Simulation summary

Task: estimate the r2SCAN+rVV10 result for layered hexagonal (held flat) Al0.75Sc0.25N with O on 6.25% of anion sites and compensating vacancies on 2.08% of cation sites (epitaxially strained to the (0001) plane of the wurtzite phase at -3% biaxial strain, single Al35Sc12N45O3 SQS).
Answer: effective number of nearest neighbors of O 2.1 and average bond length of O 1.785 angstrom